When Sc substituting for Lu in LuCo3B2 (P6/mmm) (1 in 6) is calculated with DFT (PBEsol), the substitution energy is -0.1 eV.
When Ti substituting for Sc (TiSc) in a sheet of I₃Sc (1 of 8 replaced) is calculated with r2SCAN+D3(BJ)-ATM, the substitution energy is 2.1 eV.